[transition-state theory on ωB97M-V//r²SCAN+rVV10] hydroxylated α-cristobalite SiO2(101) with 4.9 single silanols per nm², reaction Hf-O-H* + InMe3 → Hf-O-InMe2* + CH4 (next cycle's ligand exchange; following O-H* + HfCl4 → O-HfCl3* + HCl and then O-HfCl3* + H2O → O-HfCl2(OH)* + HCl and then O-HfCl2(OH)* + H2O → O-HfCl(OH)2* + HCl and then O-HfCl(OH)2* + H2O → O-Hf(OH)3* + HCl; the grafted Hf is bonded to one O and one OH of the surface), A = 1.63 nm² per surface cell (remark: r2SCAN+rVV10 missed its lab check on barriers): log10 of the rate constant in s⁻¹ from the adsorbed state at 300 °C = 5.5, log10 of the rate constant in s⁻¹ from the adsorbed state at 400 °C = 6.5
[transition-state theory on HSE06-D3(BJ)//r²SCAN+rVV10 with a CCSD(T) cluster correction] otherwise H-passivated Si(110) surface, reaction CH3* + H* → CH4(g) (recombinative desorption) at two top atoms that surface each other across a trough (Si-CH3 and Ge-H), in-plane supercell area of 1.25 nm² (remark: r2SCAN+rVV10 missed its lab check on barriers): log10 of the rate constant of crossing the barrier in s⁻¹ (from the start of the path, 400 °C) = -8.9, log10 of the rate constant of crossing the barrier in s⁻¹ (from the start of the path, 600 °C) = -3.9, log10 of the rate constant of crossing the barrier in s⁻¹ (from the start of the path, 800 °C) = -0.7, log10 of the rate constant of crossing the barrier in s⁻¹ (from the start of the path, 1000 °C) = 1.5
[transition-state theory on rev-vdW-DF2//r²SCAN+rVV10] Si(111) with every top Si atom bearing a single H, etch step (*Si)2SiF2 + HF(g) + H2O(g) → (*Si)SiF3 + *SiH + H2O(g) (HF breaking the Si-Si back bond, with H2O as the proton's relay; once the site has reacted with 1 HF), surface area of 1.15 nm² per cell (remark: r2SCAN+rVV10 missed its lab check on barriers; a lower path may exist): log10 of the rate constant (s⁻¹) from the adsorbed state at 25 °C = -11.2, log10 of the rate constant (s⁻¹) from the adsorbed state at 250 °C = -1.9, log10 of the rate constant (s⁻¹) from the adsorbed state at 600 °C = 3.0
[transition-state theory on HSE06-D3(BJ)//r²SCAN+rVV10] (0001)-oriented α-Al2O3 with a hydroxylated surface, 15.3 bridge-bonded OH per nm², reaction O-H* + Hf(MeCp)2Me(OMe) → O-Hf(MeCp)2(OMe)* + CH4 (first ligand exchange), A = 1.37 nm² per surface cell (remark: r2SCAN+rVV10 missed its lab check on barriers): log10 of the rate constant in s⁻¹ from the adsorbed state at 100 °C = -10.6, log10 of the rate constant in s⁻¹ from the adsorbed state at 200 °C = -5.6, log10 of the rate constant in s⁻¹ from the adsorbed state at 300 °C = -2.4, log10 of the rate constant in s⁻¹ from the adsorbed state at 400 °C = -0.1
[transition-state theory on rev-vdW-DF2//r²SCAN+rVV10] GaN (10-10) surface, otherwise clean, reaction H* + H* → H2(g) (recombinative desorption) at two top atoms that surface each other across a trough (Ga-H and N-H), A = 1.32 nm² per surface cell (remark: r2SCAN+rVV10 missed its lab check on barriers): log₁₀ of the first-order rate constant for barrier crossing at 700 °C, in s⁻¹ = 6.7, log₁₀ of the first-order rate constant for barrier crossing at 900 °C, in s⁻¹ = 7.8, log₁₀ of the first-order rate constant for barrier crossing at 1100 °C, in s⁻¹ = 8.6
[transition-state theory on r²SCAN+rVV10] clean Ir(111), reaction N2H4 → NHNH2* + H* (dissociative adsorption), A = 1.02 nm² per surface cell (remark: this method missed its lab check on barriers): log10 of the rate constant in s⁻¹ from the adsorbed state at 100 °C = 4.9, log10 of the rate constant in s⁻¹ from the adsorbed state at 200 °C = 6.5, log10 of the rate constant in s⁻¹ from the adsorbed state at 300 °C = 7.6, log10 of the rate constant in s⁻¹ from the adsorbed state at 400 °C = 8.4
[transition-state theory on rev-vdW-DF2//r²SCAN+rVV10] 4H-SiC(000-1), otherwise H-terminated, reaction SiHCl(g) → SiHCl* (addition to dangling bonds; the Si atom bridges the two sites) at two neighbouring top atoms (bare C and bare C), A = 0.98 nm² per surface cell (remark: r2SCAN+rVV10 missed its lab check on barriers; a spin crossing wasn't calculated; the saddle may be that of another motion): log10 of the rate constant in s⁻¹ from the adsorbed state at 1100 °C = 11.9, log10 of the rate constant in s⁻¹ from the adsorbed state at 1350 °C = 12.0, log10 of the rate constant in s⁻¹ from the adsorbed state at 1600 °C = 12.0
[transition-state theory on HSE06-D3(BJ)//r²SCAN+rVV10] otherwise clean (001) surface of Si0.25Ge0.75, 2×1 reconstructed, reaction Cl* + H* → HCl(g) (recombinative desorption) at neighbouring atoms of two dimers in one row (Si-Cl and Si-H), A = 2.51 nm² per surface cell (remark: r2SCAN+rVV10 missed its lab check on barriers; one random arrangement of the alloy; the products lie above the transition state; the saddle may be that of another motion): log₁₀ of the first-order rate constant for barrier crossing at 300 °C, in s⁻¹ = -5.4, log₁₀ of the first-order rate constant for barrier crossing at 400 °C, in s⁻¹ = -2.5, log₁₀ of the first-order rate constant for barrier crossing at 500 °C, in s⁻¹ = -0.2
[transition-state theory on RPBE//r²SCAN+rVV10] otherwise H-covered GaN(0001), with one Sc atom in the nearest like top site that isn't bonded to the site, reaction CH3* + H* → CH4(g) (recombinative desorption) at two neighbouring top atoms (Ga-CH3 and Ga-H), H on three top atoms in four, 1.05 nm² cell (remark: r2SCAN+rVV10 missed its lab check on barriers; the surface rearranged as it relaxed): log₁₀ of the first-order rate constant for barrier crossing at 700 °C, in s⁻¹ = -4.1, log₁₀ of the first-order rate constant for barrier crossing at 900 °C, in s⁻¹ = -1.2, log₁₀ of the first-order rate constant for barrier crossing at 1100 °C, in s⁻¹ = 0.9
[transition-state theory on rev-vdW-DF2//r²SCAN+rVV10] clean GaN (10-10), reaction Zn (adatom) + Ga (top layer) → Zn (top layer) + Ga (adatom) (an adatom's exchange into the top layer), A = 1.32 nm² per surface cell (remark: not checked against measurements): log₁₀ of the first-order rate constant for barrier crossing at 700 °C, in s⁻¹ = 6.6, log₁₀ of the first-order rate constant for barrier crossing at 900 °C, in s⁻¹ = 7.7, log₁₀ of the first-order rate constant for barrier crossing at 1100 °C, in s⁻¹ = 8.4
[transition-state theory on rev-vdW-DF2//r²SCAN+rVV10] Mo(110) with its terrace covered by 0.9 F per nm², etch step *MoF2 + *F → MoF3(g) (the Mo is an adatom, and takes F from the terrace), surface area of 1.12 nm² per cell (remark: not checked against measurements; the products lie above the transition state): log10 of the barrier-crossing rate constant in s⁻¹ at 25 °C = -0.7, log10 of the barrier-crossing rate constant in s⁻¹ at 250 °C = 5.1, log10 of the barrier-crossing rate constant in s⁻¹ at 600 °C = 8.2
[transition-state theory on r²SCAN+rVV10] Al(111) with its terrace covered by 0.9 H per nm², etch step *Al + *H → AlH(g) (the Al is an adatom, and takes H from the terrace), surface area of 1.10 nm² per cell (remark: not checked against measurements; the products lie above the transition state; the saddle may be that of another motion): log10 of the barrier-crossing rate constant in s⁻¹ at 25 °C = 10.8, log10 of the barrier-crossing rate constant in s⁻¹ at 250 °C = 11.9
[transition-state theory on HSE06-D3(BJ)//r²SCAN+rVV10] H-passivated Si(001)-2×1, except at the reaction site, with a single subsurface Sn atom just below that site, reaction SiHCl3(g) → SiHCl2* + Cl* (dissociative adsorption) at the two atoms of one dimer (bare Si and bare Si), A = 2.36 nm² per surface cell (remark: r2SCAN+rVV10 missed its lab check on barriers): log10 of the rate constant in s⁻¹ from the adsorbed state at 800 °C = 11.1, log10 of the rate constant in s⁻¹ from the adsorbed state at 1000 °C = 11.2
[transition-state theory on HSE06-D3(BJ)//r²SCAN+rVV10] clean GaP(110), reaction Be (adatom) + Ga (top layer) → Be (top layer) + Ga (adatom) (an adatom's exchange into the top layer), 1.25 nm² cell (remark: not checked against measurements): log10 of the rate coefficient in s⁻¹ for the barrier crossing out of an intermediate at 400 °C = 7.7, log10 of the rate coefficient in s⁻¹ for the barrier crossing out of an intermediate at 550 °C = 8.6, log10 of the rate coefficient in s⁻¹ for the barrier crossing out of an intermediate at 700 °C = 9.3
[transition-state theory on rev-vdW-DF2//r²SCAN+rVV10] Pt(111) with its terrace covered by 3.7 Cl per nm², etch step *PtCl2 + *Cl → PtCl3(g) (the Pt is an adatom, and takes Cl from the terrace), surface area of 1.07 nm² per cell (remark: not checked against measurements; its electronic state is in doubt; the products lie above the transition state): log10 of the barrier-crossing rate constant in s⁻¹ at 25 °C = 5.2, log10 of the barrier-crossing rate constant in s⁻¹ at 250 °C = 8.3, log10 of the barrier-crossing rate constant in s⁻¹ at 600 °C = 9.9
[transition-state theory on r²SCAN+rVV10] clean bixbyite Y2O3(111), ligand transfer O* + SOCl2 → O-SOCl* + Cl*, which hands Cl to a top Y atom (originally bonded to 5 O), surface area of 1.94 nm² per cell (remark: not checked against measurements; a lower path may exist): log10 of the rate constant (s⁻¹) from the adsorbed state at 150 °C = 6.1, log10 of the rate constant (s⁻¹) from the adsorbed state at 250 °C = 7.3, log10 of the rate constant (s⁻¹) from the adsorbed state at 350 °C = 8.1